Calculated properties

Crystal	Case	Functional	Remark	Result
aqueous conversion of [Pt(C6H5N3)(OH)(H2O)2]⁺ (square planar, singlet, ligand bound by 1 ring N, protonated at ring N) to [Pt(C6H4N3)(H2O)3]⁺ (square planar, singlet, ligand bound by 1 ring N)	balanced by liquid water; ligand, in any protonation state: benzotriazole	ωB97M-V/SMD//B3LYP-D4 with 12 explicit outer waters and a learned potential's vibrations	not checked against measurements; unsure by about 10 kJ/mol	standard free energy change ΔG° at 25 °C 6.0 kJ mol⁻¹
CHCN* → CH* + CN* on Ni(111)	-	rev-vdW-DF2	-	length of the breaking C-C bond at the TS 1.86 Å; magnitude of the imaginary frequency at the transition state in the rigid-slab approximation 492 1/cm; Bader charge on the adsorbate in the transition state (net) -0.91 e; zero-point energy correction to the forward activation energy -0.05 eV
trigonal YOF	Hf incorporated on the Y sublattice	DD-RSH-CAM	this method missed its lab check	highest stable charge q 1 e
am-In2O3	In atom (bonded to 5 O; 2.85 Å from the defect) at an O vacancy holding two H (charge +2; as one H on metal and a hydroxyl; the missing O was bonded to 4 In; nearest metals In at 2.0 Å, In at 2.1 Å, In at 2.7 Å, In at 2.8 Å and In at 3.8 Å)	LAK on r²SCAN geometries	such values missed their lab check, which had only other elements; a learned potential made the glass	C_Q(¹¹⁵In) 274 MHz